DFT results

PET-OMat-S (machine-learned potential) run on (101) TlGaTe2 surface in I4/mcm, 10.5 Å film finished: surface energy = 0.23 J/m²
PBEsol+D3(BJ) run on (11-20) ordered Mg0.25Zn0.75O surface in P3m1, 4.9 Å film (remark: doubtful: it includes the strain energy of another functional's geometry) finished: surface energy = 1.60 J/m²
SevenNet-l3i5 (machine-learned potential) run on (110) Nb surface in Im-3m, 9.2 Å film finished: surface energy = 1.89 J/m² [experimental value: Nb (Im-3m): mean surface energy 2.21 J/m² (at melting point, in vacuum, zero creep)]
LDA run on (100) Te surface in Cmmm, 4.5 Å film finished: surface energy = 0.55 J/m²
PBE+D3(BJ) run on (0001) α-quartz GeO2 surface in P3221, 9.5 Å film finished: surface energy = 0.98 J/m²
GGA-PBE run on (001) B1 MgO surface, 17.0 Å film finished: surface energy = 0.88 J/m² [experimental value: surface energy 1.2 J/m² (rock-salt, (001) face)]
GGA-PBEsol run on (110) YSc2N3 surface in I4/mmm, 6.9 Å film finished: surface energy = 1.12 J/m²
PET-MAD-S 1.6 (machine-learned potential) run on (11-20) TiMoN2 surface in P-6m2, 8.7 Å film finished: surface energy = 2.29 J/m²